optB88-vdW//r²SCAN+rVV10 run on amorphous SiO2 film surface with an areal OH density of 4.1/nm², Mo(CO)6 adsorbed on a full inhibitor layer of bis(dimethylamino)dimethylsilane (bound by SiMe2(NMe2)2 + H* → SiC4H12N* + C2H7N; 2.1 per nm²), 1.45 nm² cell (remark: not checked against measurements; one patch of a glass that a learned potential made; the slab has a lower form) finished: energy of molecular adsorption, with negative values meaning bound = -0.76 eV